Calculated properties

Formula, Functional, Free energy of segregation to grain boundaries [eV], Segregation energy at the deepest site [eV], Volume added per dissolved atom [Å³]
solid solution of lanthanum in copper at a temperature of 800 K, DFT (r2SCAN), -1.87, -2.42, 22.4